In3AlGaP5 (Pm) by SOGGA → mixing enthalpy with respect to R3m In3Al2P5 and R3m In3Ga2P5 0.671 meV per atom
monoclinic In6Al3GaP10 (Pm) by HSE06 (remark: doubtful: it includes the strain energy of another functional's geometry) → mixing enthalpy with respect to R3m In3Al2P5 and R3m In3Ga2P5 0.166 meV per atom